r2SCAN with semicore states run on amorphous InGaZnO4, O atom (bonded to 1 In and 2 Ga at 1.83 to 2.16 Å), defect-free, quenched sample 5 (remark: such values missed their lab check; a learned potential made the glass) finished: NQCC C_Q for ¹⁷O = 5.74 MHz